HfO₂ [Pca2₁], Al_Hf–Si_Hf pair, charge 0, spin 1/2, about C1 symmetry, nucleus: Hf with 7 O at 2.04 to 2.25 Å, 2.25 Å from the atom with the most spin by hybrid DFT (HSE06) (remark: a lower, rearranged state exists; the electron may be partly the host's own; the isotropic part lacks core polarization) → ¹⁷⁷Hf Fermi contact hyperfine interaction -13.6 MHz, axial part (A∥ − A_iso)/2 of the ¹⁷⁷Hf hyperfine tensor -0.54 MHz